HSE06 on r2SCAN+rVV10 geometries run on Al_Zr–V_O pair at the 180° domain wall lying in the (010) plane of the polar o-phase (Pca2₁) of ZrO2, defect complex of charge +1 at (0, 0, 0) and (0.25, -0.25, -0.25) in the paraelectric parent cell, 3-coordinated O site, one per 54 Å² of wall, tetragonal pattern unreversed, polar layers unshifted, oxygen staying within its cation tetrahedron as the wall advances (remark: not checked against measurements; the wall slides freely from some places; uncorrected for its images' field, which can attract the wall) finished: highest overall climb for the wall to pass the defect (easier direction) = 0.406 eV, highest overall climb for the wall to pass the defect (harder direction) = 0.513 eV
LDA on r2SCAN+rVV10 geometries run on Fe_Ti–V_O at the 180° (110) DW in t-PbTiO3, a = a(SrTiO3), b = b(SrTiO3), q = +1, (0.5, 0.5, 0.5) + (0.5, 0.5, 0) in non-polar parent-cell units, 91 Å² of wall per defect (remark: not checked against measurements; the wall slides freely from some places; uncorrected for its images' field, which can attract the wall; may not be converged with the cell's length) finished: highest overall climb for the wall to pass the defect (easier direction) = 0.558 eV, highest overall climb for the wall to pass the defect (harder direction) = 0.845 eV
LDA on r2SCAN+rVV10 geometries run on Al(Hf) substitutional point defect at the 180° domain wall with (010) wall plane in FE orthorhombic Pca2_1 HfO2, tetragonal pattern not reversed, polar layers in register, biaxially strained -2% across the polar axis, charge -1, defect at (0, 0, 0) of the non-polar parent's unit cell, 52 Å² of wall per defect, wall moves with O kept in its cation tetrahedron (remark: not checked against measurements; the wall slides freely from some places; a well on the path isn't counted; uncorrected for its images' field, which can attract the wall) finished: highest overall climb for the wall to pass the defect (easier direction) = 0.373 eV, highest overall climb for the wall to pass the defect (harder direction) = 0.380 eV